We ran MACE-MPA-0 (machine-learned potential) on Ni7Li3 [C2/m] and found that its K0 is 117 GPa. We ran PET-OMat-S (machine-learned potential) on Co5Pd2Ni [R3m, rhombohedral] and found that its K0 is 185 GPa. When ZnTaNi2 [P4/mmm, tetragonal] is calculated with HSE06, the K0 is 180 GPa. We ran PBEsol on Ti2Au2AlTl [P-4m2, tetragonal] and found that its K0 is 122 GPa. When δ-AuSn is calculated with r2SCAN, the K0 is 86 GPa. We ran PBEsol on Li7Ag2 [P-31m, trigonal] and found that its K0 is 26 GPa. We ran vdW-DF2 on K2TlBr3 [Immm, orthorhombic] and found that its K0 is 18 GPa. We ran MACE-MPA-0+D3(BJ) (machine-learned potential) on CdAl2SnO6 [P-3m1] and found that its K0 is 120 GPa.